Formula & Space group & Method & Result \\
\hline
Au2 K1 Si2 Sr1 & P$\bar{6}$m2, #187 & r²SCAN & formation energy per atom -0.42 eV atom⁻¹ \\
NaLaNiWO6 & P21 & r²SCAN & formation energy per atom -2.53 eV atom⁻¹ \\
La4 Mn1 & P$\bar{3}$m1, #164 & r²SCAN & volume per atom 34.5 Å3/atom \\
Au1 Cs1 & P$\bar{6}$2m, #189 & r²SCAN & net spin moment 0.00 μ_B/atom \\